Simulation summary

At the DD-r²SCAN level, Ga_{Si}–v_{Si} in 4H-SiC (on the hexagonal site of Si and the quasi-cubic site of Si, net spin 3 μB at charge -2 and 2 μB at charge -3) (remark: the spin is unsure; the pair isn't bound at some charges) shows a mass-weighted atomic displacement between the relaxed -2 and -3 charge states of 0.72 amu^½ Å and a ΔR_max between charge states -2 and -3 of 0.06 Å. According to HSE, the point defect C_{Al} in corundum (Al2O3) (net spin 0 μB at charge +1 and 1 μB at charge 0) has a mass-weighted atomic displacement between the relaxed +1 and 0 charge states of 1.52 amu^½ Å and a ΔR_max between charge states +1 and 0 of 0.20 Å. At the r²SCAN level, C on Si's site next to a vacancy of O in alpha-quartz SiO2 (P3221) (net spin 0 μB at charge 0 and 1 μB at charge -1, in a metastable form at charge -1) shows a mass-weighted atomic displacement between the relaxed 0 and -1 charge states of 8.53 amu^½ Å and a ΔR_max between charge states 0 and -1 of 0.97 Å. At the HISS level, Ti_{Si}–H_{i} in β-Si3N4 (net spin 1 μB at charge 0 and 0 μB at charge -1, in a metastable form at charge -1) (remark: a lower electronic state was found) shows a mass-weighted atomic displacement between the relaxed 0 and -1 charge states of 1.80 amu^½ Å and a ΔR_max between charge states 0 and -1 of 0.21 Å. At the HSE level, O_{N}–H_{i} in wurtzite GaN (net spin 1 μB at charge +1 and 0 μB at charge 0, in a metastable form at charge 0) (remark: one charge is never the lowest (negative U); the pair isn't bound at some charges) shows a mass-weighted atomic displacement between the relaxed +1 and 0 charge states of 2.46 amu^½ Å and a ΔR_max between charge states +1 and 0 of 0.52 Å. According to DD-r²SCAN, S_{O}–v_{Ga} in β-Ga2O3 (on the Ga site with 4 O neighbours at a mean 1.84 Å and the O site with 4 Ga neighbours at a mean 2.01 Å, net spin 1 μB at charge +2 and 0 μB at charge +1, in a metastable form at charge +2 and +1) (remark: it has rearranged away from the named sites; one charge is never the lowest (negative U); the same atoms are lower as another defect) has a mass-weighted atomic displacement between the relaxed +2 and +1 charge states of 2.86 amu^½ Å and a ΔR_max between charge states +2 and +1 of 0.19 Å. At the DD-r²SCAN level, the point defect N_{i} in wurtzite AlN (P63mc) (net spin 1 μB at charge +2 and 2 μB at charge +1) shows a mass-weighted atomic displacement between the relaxed +2 and +1 charge states of 2.50 amu^½ Å and a ΔR_max between charge states +2 and +1 of 0.35 Å.